Simulation summary

Formula & Symmetry & Case & Functional & Remark & Result & observed \\
\hline
LaB5C & P4mm & P substituting for C, 1 in 4 & LAK & doubtful: it includes the strain energy of another functional's geometry & substitution energy 2.02 eV & - \\
NbNiSi & F-43m & (110) surface, 9.9 Å film & DFT-PBEsol & - & WF 4.63 eV & - \\
rhombohedral Hg1 S1 Se1 Zn1 & R3m & - & Stillinger-Weber (force field) & - & volume 24.0 Å³ per atom & - \\
monoclinic Ge2 Sb2 Te5 (010) & Cm & 6.1 Å film & WC & doubtful: it includes the strain energy of another functional's geometry & surface energy σ 0.20 J/m² & - \\
monoclinic Mo2 Ti1 (010) & P2$_{1}$/m & 11.0 Å film & DFT (LDA) & doubtful: it includes the strain energy of another functional's geometry & surface energy σ 2.80 J/m² & - \\
monoclinic La1 O4 Ta1 & C2/c & - & DFT-r2SCAN & - & formation enthalpy -3.52 eV per atom & - \\
SiGe & R-3m & (11-20) surface, 5.9 Å film, hydrogen-capped & DFT-PBEsol & - & CBM depth below vacuum 3.28 eV & - \\
As2Se3 & P21/c & sheet, 3 layers & DFT (LDA) & - & IP 5.25 eV & - \\
TaVC & P3m1 & Cl substituting for C, 1 in 9 & PW91+U & - & average DOS within approximately ±0.4 eV of the Fermi level 0.549 states/eV per atom & - \\
tetragonal Hf1 O4 Si1 & P4/nbm & - & DFT-PBEsol & - & calculated minimum direct energy gap 4.054 eV & - \\
C38-type MnAlGe & - & - & DFT-PBE & - & magnetic moment per atom 0.59 μ_B/atom & saturation moment per atom = 0.567 μB (Cu2Sb type, spontaneous moment) \\
TiVO4 & P-421m & (100) surface, 6.8 Å film & DFT-r2SCAN & - & WF 5.51 eV & - \\